r²SCAN + T-matrix and Boltzmann transport gives a Zn atom occupying a Ga lattice site in alpha-gallia (charge +1, 2 unpaired electrons, no free-carrier scattering, 1e20 defects/cm³) (remark: this method missed its lab check on dopants that give free carriers; leaves out scattering by the defect's spin or reorientation; the change in the bonds probably reaches beyond the atoms calculated; sensitive to a small gap between the defect's levels) a mean phonon-defect scattering rate at 1.5 THz (mass perturbation only) of 0.00097 ns⁻¹, a mean phonon-defect scattering rate at 2 THz (mass perturbation only) of 0.0034 ns⁻¹, a mean phonon-defect scattering rate at 3 THz (mass perturbation only) of 0.025 ns⁻¹, a mean phonon-defect scattering rate at 4 THz (mass perturbation only) of 0.17 ns⁻¹, a mean phonon-defect scattering rate at 6 THz (mass perturbation only) of 0.40 ns⁻¹ and a mean phonon-defect scattering rate at 8 THz (mass perturbation only) of 0.55 ns⁻¹.
HSE06 (partly with r²SCAN force constants) + T-matrix and Boltzmann transport predicts that Sb on Ga's site in ZnInGaO4 [R3m] (ordered model, neutral, 1e20 defects/cm³) (remark: the same calculation in r2SCAN missed its lab check; the real, disordered material conducts heat much less well) has a mean phonon-defect scattering rate at 1.5 THz (mass perturbation only) of 0.33 ns⁻¹.